PBEsol on r2SCAN+rVV10 geometries gives a slab model of the monoclinic Hf0.5Zr0.5O2 (001) surface (P21/c, free-standing, 6 cation layers) (Hf and Zr in alternate planes, 2×1 cell, bare, doped with 2 Nd for Hf and 1 O vacancy per 53 Å² cell, dopants in the second cation layer at the face with the lower vacuum level before doping) (remark: the same calculation in r2SCAN+rVV10 missed its lab check; the doped film is only metastable; includes a move of the O vacancy to the surface) a Nd segregation energy relative to the central layer of the film, negative for favorable segregation of 0.066 eV per Nd.